Computed values

When the (100) surface of CrIr in Cmmm, No. 65 (11.4 Å thick film) is calculated with DFT (PBEsol), the density of states within about 0.2 eV of the Fermi energy is 1.122 states/eV per atom, the spin polarization ratio near the Fermi energy is -2.95 % and the maximum local spin moment is 1.277 Bohr magnetons.
We ran hybrid DFT (HSE06) on the (110) surface of Nb$_{2}$Mo$_{3}$ in P4/mmm, No. 123 (9.0 Å thick film) and found that its theoretical bandgap is 0.00 eV.
We ran DFT (r2SCAN) on a neutral palladium vacancy (VPd) (next to 12 Pd) in RuPd$_{7}$ in Fm$\bar{3}$m, No. 225 (supercell size: 32 atoms) and found that its density of states within about 0.4 eV of the Fermi energy is 1.515 states/eV per atom.
We ran SG4 on the (110) surface of Ti$_{4}$VGa$_{5}$ in P4/mmm, No. 123 (7.7 Å thick film) and found that its density of states within about 0.2 eV of the Fermi energy is 0.969 states/eV per atom.
When Zr substituting for V in MgV2Ga4 in I4/mmm (1 in 8) is calculated with PBEsol+DMFT (remark: doubtful: the result may owe much to the strain of another method's geometry), the maximum long-time d-shell magnetic moment in the paramagnetic phase is 0.922 Bohr magnetons and the max. instantaneous d moment is 2.118 Bohr magnetons.
When a gallium-on-silicon substitution (GaSi) (site 2 of 4) in HfTi$_{4}$Mo$_{3}$Si$_{8}$ in Pmm2, No. 25 (1 out of 16) is calculated with r²SCAN+D3(BJ) (remark: doubtful: it includes the strain energy of another functional's geometry), the substitution energy is 0.04 eV.
We ran DFT (PBEsol) on Mg$_{4}$SiGe in P4/mmm, No. 123 and found that its arithmetic mean of the Voigt and Reuss shear moduli is 43.64 GPa, its isotropic Young's modulus in the Voigt–Reuss–Hill (VRH) scheme is 103.6 GPa, its enthalpy of mixing ΔH$_{mix}$ from the Fm$\bar{3}$m end members Mg$_{2}$Ge and Mg$_{2}$Si is -0.055 meV per atom, its Poisson's ratio ν$_{H}$ in the Hill approximation is 0.186, its polycrystalline longitudinal elastic wave velocity v$_{l}$ is 6.626 km s⁻¹ and its transverse acoustic velocity v$_{T}$ in polycrystalline form is 4.114 km s⁻¹.
When Zr$_{2}$Nb$_{2}$Fe$_{4}$As$_{3}$P in Pm, No. 6 is calculated with DFT (r2SCAN), the mean P–neighbor distance (9 nearest neighbors) is 2.499 Å and the mean As–neighbor distance (9 nearest neighbors) is 2.561 Å.